Simulation summary

## clean NiAl(110), ordered monolayer of the thiol C6H6S (R-SH → RS* + ½ H2, R = phenyl), areal density 4.33 nm⁻², 2-molecule supercell
BEEF-vdW on rev-vdW-DF2 geometries results
remark: this kind of calculation missed its lab check; such changes were mostly too negative
change in work function on coating: -1.46 eV